LC-ωPBE-D3(BJ)/SMD//B3LYP-D4 gives Ti–O bond cleavage in Ti(OH)$_3$-OTi(OH)$_3$ (a cluster model of TiO$_2$) by HF in aqueous solution (pathway with the entering group first bound to the metal, at 1 M etchant with 3 more explicit waters) (remark: this method missed its lab check; the change with temperature is unreliable; the metal has fewer neighbors than in many solids, so may react far more easily than its film; the metal may hold too few waters; ωB97M-V's barriers on metals are below measured ones; forms with a further bridge, which can be much lower, were left out) a log10 of the Eyring rate per bond in s⁻¹ (80 °C, 1 mol/L of etchant) of 7.3.